Calculated properties

crystal	space group	case	method	formation energy with Fermi level in mid gap [eV]
Sc2GeSe4	No. 227	N replacing Se, defect formation energy minimized over growth conditions	r2SCAN+rVV10 with HSE06 band edges	1.17